First-principles data

HISS predicts that the (010) surface of In4GaPSb4 (Cm) (4.5 Å film) (remark: doubtful: it includes the strain energy of another functional's geometry) has a γ_surf of 0.43 J/m².